| Formula | Space group | Theory | Shear modulus [GPa] | Young's modulus (Y) [GPa] |
|---|---|---|---|---|
| Ge2TcO6 | P-31m | r²SCAN | 143 | 360 |